Q: What does DFT-r2SCAN give for ZnLuAlSe4 (I-4, #82) (P = 2 GPa)?
A: The optical transition energy (median) is 5.419 eV.

Q: What does DFT (LDA) give for NaYSSe (R3m, #160) (shear strain of +4.5% between the [0001] and [1-100] directions)?
A: The optical transition energy (median) is 5.374 eV.

Q: What does r²SCAN+D3(BJ) give for YCl3 (Pmmn, #59)?
A: The optical transition energy (median) is 9.049 eV.

Task: estimate the DFT-r2SCAN result for RbBaP (F-43m, #216) (fixed KBaP cell).
Answer: optical transition energy (median) 3.819 eV

Task: estimate the r²SCAN+D3(BJ) result for ordered TiCl1.5Br1.5 (Amm2, #38).
Answer: optical transition energy (median) 3.645 eV

Task: estimate the DFT-r2SCAN result for K2SrPbSi2O7 (P3) (on the lattice of K2SrPbGe2O7).
Answer: optical transition energy (median) 9.408 eV

Q: What does TASK give for CsTaSb2O8 (C2/m, #12)?
A: The optical transition energy (median) is 9.428 eV.

Task: estimate the r²SCAN+D3(BJ) result for AgSbS2 (Pnma, #62).
Answer: optical transition energy (median) 3.848 eV

Task: estimate the HLE16 result for β-HgS (F-43m) (+2.4% uniaxial strain along [110]).
Answer: optical transition energy (median) 3.780 eV

Q: What does DFT (LDA) give for beta-SnS (uniaxially strained by +1.6% along [010], zero transverse strain)?
A: The optical transition energy (median) is 2.444 eV.

Q: What does DFT-PBEsol give for K2Al2Se3S (Pm, #6) (fixed Rb2Al2Se3S cell)?
A: The optical transition energy (median) is 6.188 eV.

Task: estimate the DFT-PBEsol result for ThTeF2 (Pmmn, #59).
Answer: optical transition energy (median) 4.445 eV

Q: What does revTPSS give for high-pressure clinoenstatite (MgSiO3) (C2/c, #15) (under biaxial strain of +2% in the (100) plane, other dimensions fixed)?
A: The optical transition energy (median) is 12.39 eV.

Q: What does MGGAC give for BeCu2GeS4 (I-4, #82)?
A: The optical transition energy (median) is 6.369 eV.

Q: What does AK13 give for PbSnMgTe3 (C2, #5)?
A: The optical transition energy (median) is 2.692 eV.

Q: What does BEEF-vdW give for TlSe-type InTe?
A: The optical transition energy (median) is 2.736 eV.